Simulation summary

Al substituting for Sn in La5Ir2Sn in Fmmm (1 in 4) was studied in DFT-r2SCAN, where its substitution energy equals 1.5 eV.
Within DFT-PBEsol, Se substituting for S in Np4SO3 in Pm-3m (substitution level 1/4) is found to have a substitution energy of 2.6 eV.
Within DFT-r2SCAN, Ni substituting for Fe in TaFePt2 in P4/mmm (substitution level 1/8) (remark: doubtful: it includes the strain energy of another functional's geometry) is found to have a substitution energy of -0.2 eV.
Within DFT-PBEsol, Hg substituting for Ga (4-fold site) in La2Pd4Ga3Si in C222 (substitution level 1/9) is found to have a substitution energy of 1.0 eV.
Within DFT-HSE06, As substituting for Sb in Ni2Sn2Sb in P-1 (substitution level 1/6) is found to have a substitution energy of 0.0 eV.
Cd substituting for Zn in MgYAu2Zn2 in P-3m1 (substitution level 1/12) was studied in DFT-PBEsol, where its substitution energy equals 0.3 eV.
Hf substituting for Fe in FeSi in Pm-3m (1 in 16) was studied in r²SCAN+rVV10, where its substitution energy equals 3.8 eV.
Si substituting for Ga (site 1 of 2) in In3GaO6 in R-3 (substitution level 1/4) was studied in r²SCAN-L (remark: doubtful: it includes the strain energy of another functional's geometry), where its substitution energy equals -1.1 eV.
Cd substituting for Ca in CaScS2 in R-3m (1 in 7) was studied in rev-vdW-DF2 (remark: doubtful: it includes the strain energy of another functional's geometry), where its substitution energy equals 3.6 eV.
Within DFT-HSE06, In substituting for Ga (site 2 of 2) in Ti12ZnGa3 in P4/mmm (substitution level 1/6) is found to have a substitution energy of 0.9 eV.
Within DFT (LDA), Sn substituting for Tl in Cu2TlInS4 in I-4 (substitution level 1/4) (remark: doubtful: it includes the strain energy of another functional's geometry) is found to have a substitution energy of 0.0 eV.
Within DFT-r2SCAN, Fe substituting for Al (5-fold site) in La2CuGa4Al3 in C222 (substitution level 1/9) is found to have a substitution energy of 0.6 eV.
Ga substituting for Si (site 2 of 3) in Mg9Si5 in P63/m (substitution level 1/10) was studied in DFT-PBEsol, where its substitution energy equals 0.1 eV.
Within DFT (LDA), Sb substituting for Ag (site 1 of 2) in 4H-Ag in P63/mmc (1 in 36) (remark: doubtful: it includes the strain energy of another functional's geometry) is found to have a substitution energy of 0.0 eV.
Ga substituting for Al in ScCu4Al in F-43m (substitution level 1/4) was studied in DFT-r2SCAN, where its substitution energy equals 0.1 eV.
Within AM05, Sb substituting for Si in HfWSi in Pnma (substitution level 1/8) (remark: doubtful: it includes the strain energy of another functional's geometry) is found to have a substitution energy of 2.5 eV.